First-principles data

| crystal | case | theory | remark | result |
|---|---|---|---|---|
| Ge(100)-(2×1), with one Br on each dimer atom | etch step (*Ge)2(*GeBr)GeBr + H(g) → (*Ge)(*GeBr)GeHBr + *Ge• (H• breaking the Ge-Ge back bond), 1.28 nm² cell | r2SCAN+rVV10 | not checked against measurements | initial-state adsorption energy Ead (negative for binding) -0.09 eV; product energy relative to the separated reactants -0.93 eV |
| aniline adsorbed on GaN(0001), with H on three in four of the top Ga atoms | not dissociated, surface concentration 0.95E14 cm-2 | r2SCAN+rVV10 | not checked against measurements; the slab has an unscreened polarization field; a bond of the surface opens | energy of adsorption, negative when adsorption is favorable -1.91 eV |